{"formula": "Mg₃CTe", "sg": "Pm-3m", "case": "biaxial ε∥ = +1.2%, (001) plane", "xc": "DFT (PBEsol)", "crystal density [g/cm3]": 3.913, "average nearest-neighbour interatomic distance [Å]": 2.420, "shortest bond length from Mg to its first coordination sphere [Å]": 2.214, "maximum distance from Mg to its first-shell neighbors [Å]": 2.257, "relative change in the (001) interplanar spacing [%]": -0.728}
{"formula": "L12 PtNi3", "sg": "Pm-3m", "xc": "DFT (PBEsol)", "net spin moment [μ_B/atom]": 0.59, "expt.": "saturation moment per atom = 0.38 μB (Cu3Au type (L1_2), ordered, annealed, ordered; extrapolated to 0 K)"}
{"formula": "Cd₄BeSe₂Te₃", "sg": "Cm", "case": "-2% uniaxial strain parallel to [001]", "xc": "DFT (r2SCAN)", "a-axis lattice constant [Å]": 22.87, "lattice parameter b [Å]": 4.405, "cell length c [Å]": 6.108, "crystal density [g/cm3]": 5.592, "average nearest-neighbour interatomic distance [Å]": 2.571, "shortest bond length from Cd to its first coordination sphere [Å]": 2.661}
{"formula": "Bi₂S₃", "sg": "R-3m", "case": "+2% axial strain along [11-20] at fixed cross-section", "xc": "PBE+D3(BJ)", "strain-induced change in total energy [meV/atom]": 2.645, "longitudinal stress in uniaxial tension (+) or compression (−) [GPa]": 1.819}
{"formula": "33R-SiC", "sg": "R3m", "case": "+1.5% uniaxial strain along [11-20]", "xc": "GFN1-xTB (tight binding)", "directionally averaged hole effective mass (harmonic mean) [m_e]": 0.883, "expt.": "unstrained SiC (phase not stated): hole mass = 1 m_e (mean value)"}
{"formula": "Nb₂WHfN₄", "sg": "P2/m", "xc": "DFT-LDA", "E_f [eV atom⁻¹]": -1.33}
{"formula": "SiO2", "sg": "C2/c", "case": "-0.8% uniaxial strain along [001]", "xc": "DFT (PBEsol)", "electron effective mass [m_e]": 0.55, "expt.": "SiO2 (amorphous): electron mass = 0.5 m_e (film, tunnelling effective mass, thermally grown thin oxide, Fowler-Nordheim tunnelling)"}
{"formula": "ordered Ge₀.₅Sn₂.₅N₄", "sg": "I-4", "xc": "PET-MAD-S 1.6 (machine-learned potential)", "atomic volume [A^3/atom]": 14.4}
{"formula": "Mn₄Y₃LaSi₄", "sg": "P4mm", "xc": "DFT (PBE)", "atomic volume [A^3/atom]": 19.1}
{"formula": "HfZrO4", "sg": "P-4m2", "case": "+1.6% biaxial strain in the (001) plane", "xc": "GW (G₀W₀@PBE)", "calculated minimum direct energy gap [eV]": 5.628}
{"formula": "ordered GaAs₀.₂₅Sb₀.₇₅", "sg": "P-43m", "xc": "PBE+D3(BJ)", "atomic volume [A^3/atom]": 27.3}
{"formula": "ordered ZnSe₀.₅Te₀.₅", "sg": "P-4m2", "xc": "DFT (PBEsol)", "remark": "doubtful", "εs": 11.4}